Calculated properties

Crystal, Space group, Theory, Result
Ag3F6I2Mn, C2/m, r2SCAN+U, "electrons per atom (filled shells, Ag 4d) 9.8; band centre from the Fermi level (filled shells, Ag 4d) -2.48 eV; electrons per atom (filled shells, Mn 3d) 4.6; band centre from the Fermi level (filled shells, Mn 3d) -5.15 eV; electrons per atom (filled shells, I 5p) 5.1; band centre from the Fermi level (filled shells, I 5p) -2.19 eV"
P3ScSr3, Pnma, r2SCAN+rVV10, "electrons per atom (filled shells, Sc 3d) 1.7; electrons per atom (filled shells, P 3p) 4.7; band centre from the valence band top (filled shells, P 3p) -1.12 eV"
Ga3Ge, P4/mmm, DFT (r2SCAN), "electrons per atom (filled shells, Ga 4s) 1.2; band centre from the Fermi level (filled shells, Ga 4s) -5.23 eV; electrons per atom (filled shells, Ga 4p) 1.8; band centre from the Fermi level (filled shells, Ga 4p) -4.52 eV; electrons per atom (filled shells, Ge 4s) 1.6; band centre from the Fermi level (filled shells, Ge 4s) -7.47 eV"
Mg2ScSn, P4/mmm, DFT (r2SCAN), "electrons per atom (filled shells, Sc 3d) 2.2; band centre from the Fermi level (filled shells, Sc 3d) -1.60 eV; electrons per atom (filled shells, Sn 5s) 1.6; band centre from the Fermi level (filled shells, Sn 5s) -7.89 eV; electrons per atom (filled shells, Sn 5p) 3.9; band centre from the Fermi level (filled shells, Sn 5p) -2.84 eV"
TlFe(CO3)2, R-3, r2SCAN+U, "electrons per atom (filled shells, C 2p) 1.4; band centre from the valence band top (filled shells, C 2p) -6.31 eV; electrons per atom (filled shells, O 2p) 4.8; band centre from the valence band top (filled shells, O 2p) -3.48 eV"
S2SeZn3, Cc, DFT (r2SCAN), "electrons per atom (filled shells, Zn 3d) 10; band centre from the valence band top (filled shells, Zn 3d) -6.26 eV; electrons per atom (filled shells, Se 4p) 5.2; band centre from the valence band top (filled shells, Se 4p) -2.25 eV; electrons per atom (filled shells, S 3p) 5.2; band centre from the valence band top (filled shells, S 3p) -2.79 eV"
C6H18CoHgN4Sb2Se5, P-1, r2SCAN+rVV10, "electrons per atom (filled shells, N 2p) 3.9; band centre from the valence band top (filled shells, N 2p) -6.47 eV; electrons per atom (filled shells, H 1s) 0.6; band centre from the valence band top (filled shells, H 1s) -6.74 eV; electrons per atom (filled shells, Hg 5d) 10; band centre from the valence band top (filled shells, Hg 5d) -6.51 eV"
C12H8MnN2O4, C2/c, r2SCAN+rVV10, "electrons per atom (filled shells, C 2p) 2.4; band centre from the valence band top (filled shells, C 2p) -5.93 eV; electrons per atom (filled shells, O 2p) 4.7; band centre from the valence band top (filled shells, O 2p) -4.38 eV"
AsLa3OSb, P21/m, r2SCAN+rVV10, "electrons per atom (filled shells, Sb 5p) 3.8; band centre from the Fermi level (filled shells, Sb 5p) -2.20 eV; electrons per atom (filled shells, As 4s) 1.5; band centre from the Fermi level (filled shells, As 4s) -10.50 eV; electrons per atom (filled shells, As 4p) 3.8; band centre from the Fermi level (filled shells, As 4p) -2.55 eV"
CaReO3, Imm2, DFT (r2SCAN), "electrons per atom (filled shells, Re 5d) 4.7; band centre from the valence band top (filled shells, Re 5d) -4.66 eV; electrons per atom (filled shells, O 2p) 5.0; band centre from the valence band top (filled shells, O 2p) -4.40 eV"
Al3Ga2Y2, C2/m, DFT (r2SCAN), "electrons per atom (filled shells, Al 3p) 2.1; band centre from the Fermi level (filled shells, Al 3p) -3.12 eV"
C10H12Ag2N2O6S8, P21/c, r2SCAN+rVV10, "electrons per atom (filled shells, N 2p) 1.8; band centre from the valence band top (filled shells, N 2p) -9.45 eV; electrons per atom (filled shells, H 1s) 0.6; band centre from the valence band top (filled shells, H 1s) -6.34 eV; electrons per atom (filled shells, S 3p) 3.8; band centre from the valence band top (filled shells, S 3p) -4.61 eV"
AgCu6Sn, P-6m2, DFT (r2SCAN), "electrons per atom (filled shells, Sn 5p) 3.4; band centre from the Fermi level (filled shells, Sn 5p) -4.22 eV"
NiPt3, Pmmn, DFT (r2SCAN), "electrons per atom (filled shells, Ni 3d) 8.7; band centre from the Fermi level (filled shells, Ni 3d) -2.04 eV; electrons per atom (filled shells, Pt 5d) 9.0; band centre from the Fermi level (filled shells, Pt 5d) -3.51 eV"
Ge6Os7Sc4, Im-3m, DFT (r2SCAN), "electrons per atom (filled shells, Ge 4p) 3.0; band centre from the Fermi level (filled shells, Ge 4p) -3.68 eV"
F6GeInTl, P3m1, DFT (r2SCAN), "electrons per atom (filled shells, Tl 6s) 1.9; band centre from the valence band top (filled shells, Tl 6s) -2.51 eV; electrons per atom (filled shells, Tl 6p) 0.4; band centre from the valence band top (filled shells, Tl 6p) -3.84 eV; electrons per atom (filled shells, In 5s) 1.8; band centre from the valence band top (filled shells, In 5s) -0.82 eV"
Ca2O6WY, P21/c, r2SCAN+U, "electrons per atom (filled shells, Y 4d) 1.3; band centre from the valence band top (filled shells, Y 4d) -4.88 eV; electrons per atom (filled shells, W 5d) 3.2; band centre from the valence band top (filled shells, W 5d) -5.50 eV; electrons per atom (filled shells, O 2p) 5.1; band centre from the valence band top (filled shells, O 2p) -4.31 eV"
NaPbMnO4, Imma, r2SCAN+U, "electrons per atom (filled shells, Pb 6s) 1.0; band centre from the valence band top (filled shells, Pb 6s) -7.54 eV; electrons per atom (filled shells, Pb 6p) 0.9; band centre from the valence band top (filled shells, Pb 6p) -3.97 eV; electrons per atom (filled shells, Mn 3d) 4.9; band centre from the valence band top (filled shells, Mn 3d) -3.58 eV"
AgAlLa, C2/m, DFT (r2SCAN), "electrons per atom (filled shells, La 5d) 2.2; band centre from the Fermi level (filled shells, La 5d) -1.90 eV; electrons per atom (filled shells, La 4f) 0.1; band centre from the Fermi level (filled shells, La 4f) -1.47 eV; electrons per atom (filled shells, Ag 4d) 9.7; band centre from the Fermi level (filled shells, Ag 4d) -5.10 eV"
Hg2Co2O2(SO4)2·H2O, Pbcm, r2SCAN+U, "electrons per atom (filled shells, Hg 5d) 9.7; band centre from the valence band top (filled shells, Hg 5d) -5.37 eV; electrons per atom (filled shells, Co 3d) 7.2; band centre from the valence band top (filled shells, Co 3d) -2.27 eV; electrons per atom (filled shells, H 1s) 0.4; band centre from the valence band top (filled shells, H 1s) -7.96 eV"
Ba2Ir2Sn2B, C2/m, DFT (r2SCAN), "electrons per atom (filled shells, Sn 5p) 3.1; band centre from the Fermi level (filled shells, Sn 5p) -2.56 eV; electrons per atom (filled shells, B 2p) 2.5; band centre from the Fermi level (filled shells, B 2p) -3.33 eV"
LaCeH2Se2, P-6m2, DFT (r2SCAN), "electrons per atom (filled shells, La 5d) 1.9; electrons per atom (filled shells, La 4f) 0.2; band centre from the valence band top (filled shells, La 4f) -2.51 eV; electrons per atom (filled shells, Ce 5d) 1.9; electrons per atom (filled shells, Ce 4f) 1.2; band centre from the valence band top (filled shells, Ce 4f) -0.30 eV"
I6LiSn2Tl, R3, r2SCAN+rVV10, "electrons per atom (filled shells, I 5p) 5.3; band centre from the valence band top (filled shells, I 5p) -2.43 eV"
FrNbS4, C2/c, r2SCAN+rVV10, "electrons per atom (filled shells, Nb 4d) 3.8; electrons per atom (filled shells, S 3p) 4.5; band centre from the valence band top (filled shells, S 3p) -2.45 eV"
K2Sb2(SO4)F6, P21/c, DFT (r2SCAN), "electrons per atom (filled shells, K 3p) 6.0; band centre from the valence band top (filled shells, K 3p) -11.07 eV; electrons per atom (filled shells, Sb 5s) 1.6; band centre from the valence band top (filled shells, Sb 5s) -5.37 eV; electrons per atom (filled shells, Sb 5p) 1.2; band centre from the valence band top (filled shells, Sb 5p) -3.93 eV"
CPSe2Y4, P2/m, DFT (r2SCAN), "electrons per atom (filled shells, Y 4d) 2.0; electrons per atom (filled shells, C 2p) 3.4; band centre from the Fermi level (filled shells, C 2p) -2.02 eV; electrons per atom (filled shells, P 3p) 4.0; band centre from the Fermi level (filled shells, P 3p) -3.23 eV; electrons per atom (filled shells, Se 4p) 4.7"
CoLa3Ni, C2/m, DFT (r2SCAN), "electrons per atom (filled shells, Ni 3d) 8.9; band centre from the Fermi level (filled shells, Ni 3d) -1.86 eV"
PdZr2S4, Cm, DFT (r2SCAN), "electrons per atom (filled shells, Pd 4d) 9.1; band centre from the valence band top (filled shells, Pd 4d) -2.63 eV; electrons per atom (filled shells, Zr 4d) 2.7; electrons per atom (filled shells, S 3p) 4.6; band centre from the valence band top (filled shells, S 3p) -3.66 eV"
Zn12Zr, I4/mmm, DFT (r2SCAN), "electrons per atom (filled shells, Zr 4d) 3.9; band centre from the Fermi level (filled shells, Zr 4d) -1.97 eV; electrons per atom (filled shells, Zn 3d) 10; band centre from the Fermi level (filled shells, Zn 3d) -8.01 eV"
BrS2SbSn, P21/m, r2SCAN+rVV10, "electrons per atom (filled shells, Sn 5s) 1.8; band centre from the valence band top (filled shells, Sn 5s) -5.29 eV; electrons per atom (filled shells, Sn 5p) 1.7; electrons per atom (filled shells, Sb 5s) 1.9; band centre from the valence band top (filled shells, Sb 5s) -8.08 eV; electrons per atom (filled shells, Sb 5p) 2.3"
HIO2Pb2, C2/m, r2SCAN+rVV10, "electrons per atom (filled shells, Pb 6s) 1.8; band centre from the valence band top (filled shells, Pb 6s) -6.41 eV; electrons per atom (filled shells, Pb 6p) 1.1; band centre from the valence band top (filled shells, Pb 6p) -3.07 eV; electrons per atom (filled shells, O 2p) 4.9; band centre from the valence band top (filled shells, O 2p) -3.42 eV"
Ca3(SeO4)(TeO3)2, P21, DFT (r2SCAN), "electrons per atom (filled shells, O 2p) 5.1; band centre from the valence band top (filled shells, O 2p) -2.12 eV"